HSE06@PBE gives cubic CsO4Cl (F-43m) a calculated band gap E_g of 7.22 eV.

HSE06@PBE predicts that InGa2N3 (Cm) (uniaxial ε_[010] = -3%, ε_⊥ = 0) has a calculated band gap E_g of 1.78 eV.

GLLB-SC predicts that GeSi5N8 (Pm) has a calculated band gap E_g of 6.08 eV.

DFT (LDA) predicts that CdZnS2 (P3m1) (+4.5% biaxial strain in the (11-20) plane, other dimensions held) has a calculated band gap E_g of 1.00 eV.

GLLB-SC predicts that kesterite-type Cu2ZnSnS4 (uniaxial strain ∥ [001]: +0.5%) has a calculated band gap E_g of 1.18 eV.

mBJ predicts that Zr3TiO8 (P-43m) has a calculated band gap E_g of 4.34 eV.

DFT (PBE) predicts that AgO2 (Fd-3m) has a calculated band gap E_g of 0.00 eV.

r²SCANh predicts that Ca2TiSnO6 (I4/m) has a calculated band gap E_g of 4.78 eV.